Calculations on Na_{Al} in Al3Ni2 (P-3m1, no. 164) (lowest-energy inequivalent site, rich limits bounded by the elemental phases or spontaneous vacancy formation, competing compounds not considered) with DFT (r2SCAN) (remark: not checked against measurements) yield a solution energy (Ni-rich, Na from bulk Na) of 2.08 eV and a solution energy (Al-rich, Na from bulk Na) of 3.14 eV. Calculations on H_i point defect near the interface of a-La2O3 on a-SiO2 (5.3 Å from interface 2 in a-La2O3, bonded to 1 O for q = +1 and to 3 La for q = -1) with HISS (remark: one site in one model; a metastable level in HSE06; the H stays a proton, with its electrons on the stack's own atoms; not converged with the cell's size; the same calculation in HSE06 missed its lab check) yield a transition level above valence band of amorphous La2O3 (+1/0) of 4.72 eV and a transition level above valence band of amorphous La2O3 (0/-1) of 2.84 eV. Calculations on the reaction Hf(N(CH3)2)4(NH3)* → Hf(N(CH3)2)3(NH3)* + N(CH3)2* on Hf/N-terminated HfN(100) with optB88-vdW//rev-vdW-DF2 (remark: this method puts whole depositions too far uphill) yield a reaction energy (each species adsorbed separately) of -0.43 eV. With rev-vdW-DF2, we obtain for an ordered monolayer of the amine C12H27N (R-NH2 → RNH2*, R = dodecyl) on clean RuAl(110) (molecules packed at 5.32 per nm², 2 to a cell) (remark: this kind of calculation missed its lab check; r2SCAN+rVV10's magnetism here may be an artefact; such changes were mostly too negative; its size may be too small, as electrons may leak into the layer) a change in work function on coating of -3.18 eV. With hybrid DFT (HSE06), we obtain for Mo_{i} in GaAs (charge-state-specific ground-state geometry) a transition level above the valence band top at a hydrostatic volume change of -1.5% (+1/0) of 0.845 eV, a transition level above the valence band top at a hydrostatic volume change of +1.5% (+1/0) of 0.875 eV, a transition level above the valence band top at -2% biaxial strain in the (001) plane in the most favourable orientation (+1/0) of 0.778 eV, a transition level above the valence band top at +2% biaxial strain in the (001) plane in the most favourable orientation (+1/0) of 0.760 eV, a transition level above the valence band top at -1% strain under uniaxial stress along [110] in the most favourable orientation (+1/0) of 0.801 eV and a transition level above the valence band top at +1% strain under uniaxial stress along [110] in the most favourable orientation (+1/0) of 0.840 eV. Calculations on an ordered monolayer of the carboxylic acid C7H6O2 (R-COOH → RCOO* + ½ H2, R = phenyl) on clean Cu(110) (molecules packed at 3.19 per nm², 2 to a cell) with rev-vdW-DF2 (remark: not checked against measurements; a thicker slab binds a little more weakly) yield a reaction energy per molecule (from the uncoated surface and the gas, negative if favourable) of -1.36 eV and a reaction energy per area (from the uncoated surface and the gas, negative if favourable) of -4.3 eV/nm². Calculations on Y on Al's site next to Y on Al's site in alpha-Al2O3 (R-3c) (charge +1, spin 1/2, about C1 symmetry, nucleus: O with 4 Al at 1.86 to 1.99 Å, 2.57 Å from the atom with the most spin) with r²SCAN on HSE06 geometries yield a quadrupole coupling eQVzz/h of ¹⁷O of 1.53 MHz and a net spin on the atom (in its Voronoi cell) of 0.061 electrons. Calculations on the reaction CH3CH(CH3)OH* → CH3CH(CH3)O* + H* on Ir(111) precovered with 2.9 CH2CHCH2 per nm² (1.03 nm² cell) with harmonic transition-state theory on r²SCAN+rVV10//rev-vdW-DF2 (remark: the same calculation in rev-vdW-DF2 missed its lab check on clean surfaces' barriers; any barrier to entering the layer is left out; may be too fast, as any rise to the separated fragments isn't counted) yield a log10 of the reaction probability per collision from the gas (300 °C, if the layer doesn't block it) of -1.8. Calculations on thermal ALD of nickel on Ni(111) from bis(ethylcyclopentadienyl)nickel(II), then N2H4 (doses: 10 Pa for 2 s then 100 Pa for 10 s, with 5 s purges) with a mean-field microkinetic model on r²SCAN+rVV10//rev-vdW-DF2 (worse than guessing on published processes) (remark: this model missed its lab check; the model has no sink for the precursor's carbon, so any that stays limits growth; saturation is unsure, as dense layers rebuild the surface) yield a lowest temperature of the ALD window (scanned from 50 to 400 °C) of 400 °C. Calculations on a random distribution of Ti on the Mo sublattice of Mo (Im-3m, no. 229) (N_defects/N_sites = 12.0/100, static ions, directional average) with PBEsol + Kubo-Greenwood yield a residual resistivity of 9.1 μΩ cm and a residual resistivity per defect concentration of 0.76 μΩ cm per % of sites. Calculations on an O atom (of a hydroxyl; neighbours In at 2.10 Å (which has 4 O), In at 2.29 Å (6 O), In at 2.38 Å (6 O); H at 1.002 Å; 1.0 Å from the defect) at interstitial H (charge +1; as a hydroxyl; nearest metals In at 2.5 Å, In at 2.7 Å, In at 2.8 Å, In at 2.8 Å and In at 2.9 Å) in amorphous In-Zn-O with In:Zn = 5:1 (spectrum broadened by 1 eV, photon energies calibrated using the experimental ZnO peak) with LAK with a full core hole on r²SCAN geometries (remark: not checked against measurements; a learned potential made the glass) yield a peak cross-section of the O K-edge absorption (1st of 2 peaks) of 0.71 Mb and a peak cross-section of the O K-edge absorption (2nd of 2 peaks) of 1.41 Mb. Calculations on Ge on Zr's site next to Y on Zr's site in monoclinic ZrO2 (P21/c) (charge 0, spin 1/2, about C1 symmetry, nucleus: O with 1 Ge at 1.87 Å, 1 Zr at 2.19 Å and 1 Y at 2.59 Å, 2.2 Å from the atom with the most spin) with hybrid DFT (HSE06) (remark: a lower, rearranged state exists) yield a principal ¹⁷O hyperfine value (smallest in size) of 17.1 MHz, a principal ¹⁷O hyperfine value (middle in size) of 18.4 MHz, a principal ¹⁷O hyperfine value (largest in size) of -196 MHz and a core-polarization part of the isotropic ¹⁷O hyperfine coupling of 61.6 MHz. With DFT (r2SCAN), we obtain for zinc blende ZnS (stress-free) a lattice constant a of 5.390 Å. With DFT (r2SCAN), we obtain for an extra Si atom in amorphous W64B20N16 (relaxed from the largest voids, mean over sites) (remark: not checked against measurements; a learned potential made the glass) a solution energy (against bulk Si) of 0.03 eV. Calculations on the splitting of surface-bound SiH2Cl2 into surface-bound SiHCl2 and H on the Co/Si-terminated (100) face of CoSi already carrying 3.4 CH2CHCH2 adsorbates per square nanometer (1.17 nm² of surface per periodic cell) with optB88-vdW//rev-vdW-DF2 (remark: not checked against measurements; the layer rearranges into a higher form than its reference, and a lower one may exist; an adsorbed state may be short-lived; it may split as it lands) yield a reaction energy (each species adsorbed separately) of 0.09 eV. With rev-vdW-DF2 on r²SCAN+rVV10 geometries, we obtain for one Kr atom in InGaZnO4 (amorphous) (at the bottleneck of one simulation cell, centered 0.84 Å from the nearest atom of the unperturbed glass, shortest guest–host contact Kr···Zn 2.53 Å) (remark: not checked against measurements; a learned potential made the glass; bonds of the glass change; the gas only turns or shifts at the saddle; one of the path's saddles is unconfirmed, so the barrier may be too low; a lower path may be missing) a barrier to permeation (highest point of the easiest path through the glass, relative to the free gas) of 5.22 eV and a barrier to diffusion (highest point of the easiest path through the glass, relative to the lowest site) of 2.76 eV. Calculations on F on O's site next to Mg on Si's site in α-quartz SiO2 (P3221) (net spin 1 μB at charge +2 and 0 μB at charge +1) with hybrid DFT (HSE06) (remark: it has rearranged away from the named sites; such barriers missed their lab check, and real ones can be far lower) yield a classical capture barrier from the configuration-coordinate curves (hole capture at charge +1) of 0.16 eV. Calculations on gaseous ZrCl3(dmae)⁺ (doublet, rearranged, cation of: trichloro(2-dimethylaminoethoxo)zirconium) with ωB97X-D3(BJ) yield a zero-point energy of 4.022 eV. Calculations on an O atom (bonded to 1 In and 2 Ga; 3.29 Å from the defect) at interstitial H (charge -1; as a hydroxyl; nearest metals Ga at 2.4 Å, Ga at 2.4 Å, Ga at 2.5 Å, Ga at 2.7 Å and In at 2.9 Å) in amorphous In-Ga-O with In:Ga = 1:2 with HSE06 on r²SCAN geometries (remark: such values missed their lab check; a learned potential made the glass; metals trap two of the electrons, and in HSE06 such forms are almost never as stable as charge +1; includes a lasting rearrangement of the glass) yield a quadrupole coupling C_Q of ¹⁷O of 4.84 MHz. With HSE06 on r²SCAN geometries, we obtain for a Ga atom (bonded to 4 O; 3.81 Å from the defect) at interstitial H (charge -1; as a hydroxyl; nearest metals Zn at 2.4 Å, In at 2.7 Å, In at 3.1 Å, Ga at 3.1 Å and Ga at 3.2 Å) in amorphous multicomponent oxide with In, Ga and Zn cations in a mole ratio of 4:1:1 (remark: such values missed their lab check; a learned potential made the glass; it may ionize in a larger cell; metals trap two of the electrons, and in HSE06 such forms are almost never as stable as charge +1; includes a lasting rearrangement of the glass) a quadrupole coupling C_Q of ⁷¹Ga of 18.3 MHz. With binary-encounter-Bethe (BEB) theory on G0W0 levels//ωB97X-D3(BJ), we obtain for gaseous SiHClI (name: chloroiodosilyl radical) (remark: not checked against measurements) a total electron-impact ionization cross section at 10 eV of 0.157 Å², a total electron-impact ionization cross section at 12 eV of 1.01 Å², a total electron-impact ionization cross section at 15 eV of 3.10 Å², a total electron-impact ionization cross section at 20 eV of 6.37 Å², a total electron-impact ionization cross section at 30 eV of 10.3 Å² and a total electron-impact ionization cross section at 50 eV of 12.6 Å². With hybrid DFT (HSE06), we obtain for hydrogen interstitial defect in a-In-Zn-O, In/Zn = 1/2 (remark: a learned potential made the glass; the activation energy is too high, to judge by measurements) a standard deviation over samples of the long-range migration barrier from the deepest site (charge +1) of 0.15 eV. With r²SCAN+rVV10//rev-vdW-DF2, we obtain for the reaction Hf(N(CH3)2)3(Cp)* → Hf(CH3NCH2)(N(CH3)2)2(Cp)* + H* on Si-terminated HfSi(210) (axes b < c < a) (remark: this method puts whole depositions too far uphill) a reaction energy (each species adsorbed separately) of -0.43 eV. With DFT (r2SCAN), we obtain for Ge at the (11-23)[1-100] symmetric tilt grain boundary in hcp Ru (substituting on the most compressed Ru site, one solute atom per 0.83 nm²) (remark: this method missed its lab check) a segregation energy from a substitutional site in bulk Ru (negative if bound) of -0.17 eV. Calculations on Na_1 on W(100) with transition-state theory on RPBE with r²SCAN+rVV10's prefactor (remark: the same calculation in r2SCAN+rVV10 missed its lab check on barriers; only a scale, as the barrier is under 3 kT) yield a rate per path of hopping in the second easiest direction (400 °C) of 1.7e+11 s⁻¹. With DFT (r2SCAN), we obtain for an In atom (bonded to 6 O; 2.65 Å from the defect) at interstitial H (charge +1; as a hydroxyl; nearest metals Zn at 2.4 Å, In at 2.6 Å, In at 2.7 Å, Zn at 2.9 Å and Zn at 3.0 Å) in amorphous multicomponent oxide with In, Ga and Zn cations in a mole ratio of 1:1:2 (remark: not checked against measurements; a learned potential made the glass; without the cell's charged background, about 0.2 eV higher per unit of positive charge; with the core hole its sign may differ) an initial-state In 1s binding-energy shift (relative to its element's mean in the defect-free film) of 0.48 eV and an initial-state In 1s binding-energy shift (relative to the same atom without the defect) of 0.38 eV. With DFT (r2SCAN), we obtain for a Zn atom (bonded to 4 O; to 5 O without the defect; 2.74 Å from the defect) at an O vacancy holding one H (charge +1; as H on metal; the missing O was bonded to 2 Ga and 2 Zn; nearest metals Ga at 1.8 Å, Ga at 1.9 Å, Zn at 2.5 Å, Zn at 2.7 Å and Zn at 3.3 Å) in amorphous multicomponent oxide with In, Ga and Zn cations in a mole ratio of 1:1:4 (remark: not checked against measurements; a learned potential made the glass; includes a lasting rearrangement of the glass; without the cell's charged background, about 0.2 eV higher per unit of positive charge; with the core hole its sign may differ) an initial-state Zn 1s binding-energy shift (relative to its element's mean in the defect-free film) of 0.29 eV and an initial-state Zn 1s binding-energy shift (relative to the same atom without the defect) of 0.18 eV. With hybrid DFT (HSE06), we obtain for Tc_{Al} in AlN (charge -1, spin 5/2, about C3v symmetry, nucleus: Al with 4 N at 1.84 to 1.90 Å, 3.15 Å from the atom with the most spin, mean of 3 alike) (remark: the isotropic part lacks core polarization) an isotropic ²⁷Al hyperfine coupling a of 3.77 MHz and an axial ²⁷Al hyperfine coupling b (A∥ = a + 2b) of 0.55 MHz. With hybrid DFT (HSE06), we obtain for Si on Hf's site near the interface of monoclinic HfO2(001) on amorphous SiO2 (interface 1 + 3.9 Å into m-HfO2, 7 oxygen neighbours) (remark: one site in one model; this method missed its lab check) an effective correlation energy U (charge -1) of -0.13 eV. With rev-vdW-DF2, we obtain for WS2 (P63/mmc, no. 194) (2H phase, sheared along [1-100] on (0001), remaining stresses zero) (remark: the same calculation in r2SCAN+rVV10 missed its lab check) an ideal shear strength (first peak of the true stress) of 0.59 GPa. Calculations on wurtzite ZnO with Cd on 25% of the cation sites ((0001) film at 0% biaxial strain, one quasi-random Zn36Cd12O48 cell, uniform polarization reversal through the layered hexagonal structure) with DFT (LDA) (remark: the same calculation in r2SCAN+rVV10 missed its lab check; real films switch at far lower fields) yield an intrinsic coercive field from the path's steepest slope (forward) of 33.4 MV/cm and an intrinsic coercive field from the path's steepest slope (backward) of 32.8 MV/cm. Calculations on GaAlAs2 (P-4m2) with Te on 3.12% of the As sites (6.8×10²⁰ cm⁻³) (ordered alloy, periodic array of neutral dopants, at the undoped r2SCAN lattice, no spin-orbit coupling) with DFT (r2SCAN) (remark: the same calculation in HSE06 missed its lab check; the sampled k-points may miss some valleys) yield a Fermi level above the valence band edge of 1.878 eV, a rise of the absorption edge of 0.363 eV, an optical effective mass of the electrons of 0.327 m_e and a unscreened plasma energy of 1.70 eV.